DFT (PBE) run on AgGaNi₈Zr₂ (space group #160), biaxial ε_∥ = -3%, (0001) plane finished: relative change in the (0001) interplanar spacing = 2.649 %
DFT (PBEsol) run on GdAgGe (space group P-62m), +1.6% biaxial strain in the (0001) plane finished: relative change in the (0001) interplanar spacing = -1.474 %
DFT (PBE) run on Al₂GaN₃ (space group #156), biaxial ε_∥ = +0.5%, (0001) plane finished: relative change in the (0001) interplanar spacing = -0.247 %
DFT (PBEsol) run on N₄TaTi₂W (space group #156), biaxial ε_∥ = -1.5%, (0001) plane finished: relative change in the (0001) interplanar spacing = 0.539 %
DFT (PBE) run on In₃O₆Sc (space group #146), biaxial ε_∥ = -0.8%, (0001) plane finished: relative change in the (0001) interplanar spacing = 0.798 %
DFT (PBEsol) run on ordered Sn₀.₂Si₀.₈C (space group #156), biaxial ε_∥ = +1.6%, (0001) plane finished: relative change in the (0001) interplanar spacing = -0.381 %
PBE+D3(BJ) run on Hf2S2TeSe (space group P3m1), -1.2% biaxial strain in the (0001) plane finished: relative change in the (0001) interplanar spacing = 0.536 %
DFT (PBE) run on ordered Cd₀.₅Zn₀.₅O (space group #156), biaxial ε_∥ = +2%, (0001) plane finished: relative change in the (0001) interplanar spacing = -1.921 %